When ZnPt3B in C2/m is calculated with r²SCAN, the bare Drude plasma energy is 5.75 eV, the minimum unscreened ħω_p over polarizations is 4.69 eV, the lowest plasmon energy ħω_pl is 21.73 eV, the localised surface plasmon Q factor (−ε1/ε2) for 633 nm light is 0.18, the solar absorptance αs (opaque) is 37 % and the fraction of daylight transmitted by a 10-nm-thick film is 25 %.
We ran r²SCAN on Sc8AsP3Se4 in R-3m and found that its bare Drude plasma energy is 4.16 eV, its minimum unscreened ħω_p over polarizations is 3.34 eV, its lowest plasmon energy ħω_pl is 1.48 eV, its transparency window width above the plasmon energy is 0.00 eV, its solar absorptance αs (opaque) is 59 % and its fraction of daylight transmitted by a 10-nm-thick film is 54 %.